When an adlayer of Cp on Al/Cu-terminated θ-CuAl2(101) (1.88 nm² cell) is calculated with RPBE//rev-vdW-DF2 (remark: not checked against measurements; lies above a mixture of thinner and denser layers in rev-vdW-DF2), the adsorbate formation energy averaged over the layer, 2.7 nm⁻², with chemical potentials set by CH4(g) and H2(g) is 6.87 eV.
We ran optB88-vdW//rev-vdW-DF2 on an adlayer of acac on Al/Cu-terminated η2-CuAl(001) (axes b < c < a) (1.23 nm² cell, acac: acetylacetonate) (remark: not checked against measurements; the surface itself rearranges; at best metastable in rev-vdW-DF2; the program warned about an electronic state; may be far too high, as forms that rebuild the surface were set aside) and found that its coverage-dependent average formation energy per adsorbate, θ = 4.9 nm⁻², relative to CH4, H2O and H2 in the gas phase is 4.04 eV.
When an adlayer of Cp on Si/Ti-terminated C54-TiSi2(131) (axes a < b < c) (simulation cell of 1.84 nm² in the surface plane) is calculated with RPBE//rev-vdW-DF2 (remark: not checked against measurements), the adsorbate formation energy averaged over the layer, 3.8 nm⁻², with chemical potentials set by CH4(g) and H2(g) is 6.67 eV and the adsorbate formation energy averaged over the layer, 4.3 nm⁻², with chemical potentials set by CH4(g) and H2(g) is 6.97 eV.
We ran rev-vdW-DF2 on an adlayer of dmap on Al-terminated NiAl(100) (1.49 nm² cell, dmap: 1-dimethylamino-2-propoxide) (remark: not checked against measurements) and found that its average formation energy ΔE_form per adsorbed species at 0.7 adsorbates/nm², with gaseous CH4, H2O, NH3 and H2 as references is 1.80 eV, its average formation energy ΔE_form per adsorbed species at 1.3 adsorbates/nm², with gaseous CH4, H2O, NH3 and H2 as references is 1.89 eV, its average formation energy ΔE_form per adsorbed species at 2.0 adsorbates/nm², with gaseous CH4, H2O, NH3 and H2 as references is 2.01 eV, its average formation energy ΔE_form per adsorbed species at 2.7 adsorbates/nm², with gaseous CH4, H2O, NH3 and H2 as references is 2.17 eV, its average formation energy ΔE_form per adsorbed species at 3.3 adsorbates/nm², with gaseous CH4, H2O, NH3 and H2 as references is 2.47 eV and its average formation energy ΔE_form per adsorbed species at 4.0 adsorbates/nm², with gaseous CH4, H2O, NH3 and H2 as references is 2.63 eV.
When an adlayer of Cp on Mo/Si-terminated tetragonal MoSi2(110) (1.61 nm² cell) is calculated with rev-vdW-DF2 (remark: not checked against measurements), the adsorbate formation energy averaged over the layer, 4.3 nm⁻², with chemical potentials set by CH4(g) and H2(g) is 5.50 eV.
We ran rev-vdW-DF2 on an adlayer of NH on Rh(100) (1.16 nm² cell) (remark: the surface itself rearranges; lies above a mixture of thinner and denser layers in rev-vdW-DF2) and found that its adsorbate formation energy averaged over the layer, 10.3 nm⁻², with chemical potentials set by NH3(g) and H2(g) is 0.25 eV.
When Al(CH3)(ads) on RuAl(110), mixed Al–Ru termination (simulation cell of 1.01 nm² in the surface plane) is calculated with RPBE//rev-vdW-DF2 (remark: not checked against measurements), the adsorbate formation energy averaged over the layer, 1.0 nm⁻², with chemical potentials set by Al(s), CH4(g) and H2(g) is -0.60 eV, the adsorbate formation energy averaged over the layer, 6.9 nm⁻², with chemical potentials set by Al(s), CH4(g) and H2(g) is -0.76 eV, the adsorbate formation energy averaged over the layer, 7.9 nm⁻², with chemical potentials set by Al(s), CH4(g) and H2(g) is -0.74 eV, the adsorbate formation energy averaged over the layer, 8.9 nm⁻², with chemical potentials set by Al(s), CH4(g) and H2(g) is -0.45 eV and the adsorbate formation energy averaged over the layer, 9.9 nm⁻², with chemical potentials set by Al(s), CH4(g) and H2(g) is -0.23 eV.
When SiCl(ads) on Ti5Si3(0001), mixed Si–Ti termination (simulation cell of 1.44 nm² in the surface plane) is calculated with rev-vdW-DF2 (remark: not checked against measurements; at best metastable in rev-vdW-DF2; lies above a mixture of thinner and denser layers in rev-vdW-DF2), the coverage-dependent average formation energy per adsorbate, θ = 4.2 nm⁻², relative to SiH4, HCl and H2 in the gas phase is -1.60 eV.
When an adlayer of CoCp on Co/Si-terminated CoSi2(110) (1.62 nm² cell) is calculated with r²SCAN+rVV10//rev-vdW-DF2 (remark: not checked against measurements; may be too high, as it was run without spin), the adsorbate formation energy averaged over the layer, 0.6 nm⁻², with chemical potentials set by Co(s), CH4(g) and H2(g) is 4.88 eV, the adsorbate formation energy averaged over the layer, 1.2 nm⁻², with chemical potentials set by Co(s), CH4(g) and H2(g) is 4.89 eV, the adsorbate formation energy averaged over the layer, 1.9 nm⁻², with chemical potentials set by Co(s), CH4(g) and H2(g) is 4.91 eV, the adsorbate formation energy averaged over the layer, 2.5 nm⁻², with chemical potentials set by Co(s), CH4(g) and H2(g) is 4.91 eV, the adsorbate formation energy averaged over the layer, 3.1 nm⁻², with chemical potentials set by Co(s), CH4(g) and H2(g) is 5.36 eV and the adsorbate formation energy averaged over the layer, 3.7 nm⁻², with chemical potentials set by Co(s), CH4(g) and H2(g) is 5.57 eV.
We ran rev-vdW-DF2 on HCOO on Ir(100) (simulation cell of 1.19 nm² in the surface plane) and found that its coverage-dependent average formation energy per adsorbate, θ = 0.8 nm⁻², relative to H2O, CH4 and H2 in the gas phase is 0.96 eV, its coverage-dependent average formation energy per adsorbate, θ = 2.5 nm⁻², relative to H2O, CH4 and H2 in the gas phase is 0.95 eV, its coverage-dependent average formation energy per adsorbate, θ = 3.4 nm⁻², relative to H2O, CH4 and H2 in the gas phase is 0.93 eV, its coverage-dependent average formation energy per adsorbate, θ = 5.0 nm⁻², relative to H2O, CH4 and H2 in the gas phase is 0.93 eV, its coverage-dependent average formation energy per adsorbate, θ = 6.7 nm⁻², relative to H2O, CH4 and H2 in the gas phase is 0.93 eV and its coverage-dependent average formation energy per adsorbate, θ = 7.6 nm⁻², relative to H2O, CH4 and H2 in the gas phase is 1.16 eV.
We ran RPBE//rev-vdW-DF2 on an adsorbed N(CH3)2 layer on ZrAl3(110) (D0₂₃ structure, Al-terminated) (simulation cell of 1.47 nm² in the surface plane) (remark: not checked against measurements) and found that its coverage-dependent average formation energy per adsorbate, θ = 4.8 nm⁻², relative to CH4, NH3 and H2 in the gas phase is 2.14 eV, its coverage-dependent average formation energy per adsorbate, θ = 5.4 nm⁻², relative to CH4, NH3 and H2 in the gas phase is 2.42 eV and its coverage-dependent average formation energy per adsorbate, θ = 6.1 nm⁻², relative to CH4, NH3 and H2 in the gas phase is 2.82 eV.